First-principles data

| Compound | Symmetry | Case | Functional | Remark | E_surf [J/m²] |
|---|---|---|---|---|---|
| LaSc4Au5 | #123 | (105) surface | r2SCAN+rVV10 | - | 1.36 |
| Mg2PdGa3 | #8 | (31-2) surface | r2SCAN | - | 0.84 |
| Sr2FeN2 | P-1 | (10-2) surface | r2SCAN | may be polar | 0.89 |
| Li2MgIr | #215 | (221) surface | r2SCAN | - | 1.13 |
| Cr7C3 | Pnma | (112) surface, no spin | PBEsol | - | 3.57 |
| HfTaAlC | #186 | (0001) surface | r2SCAN | - | 2.31 |
| ZrSi2 | Cmcm | (010) surface | PBEsol | - | 1.91 |
| Ta2NbB2 | #127 | (310) surface | r2SCAN | - | 3.55 |